Calculated properties

Within r2SCAN+U, CaV2O6 in C2/m is found to have a volume of 14.2 Å³/atom.
VTiCl6 in #43 was studied in PBE, where its volume equals 25.2 Å³/atom.
Within r2SCAN+U, Mn4Ca5O9 in #139 is found to have a volume of 12.5 Å³/atom.
Within r2SCAN+U, CrSO4F in #15 is found to have a volume of 11.4 Å³/atom.